Simulation summary

TaZr2NbSi4 [Pmmm] by PBE -> incompressibility 141 GPa